DFT results

compound	system	method	remark	mean initial-state As 3d binding energy shift of 4 atoms at 2.4 Å from the defect centre, relative to the pristine crystal [eV]
GaAs	Si_Ga defect, charge state +1	DFT (r2SCAN)	such values missed their lab check; one k-point can split like atoms by about 0.3 eV	0.58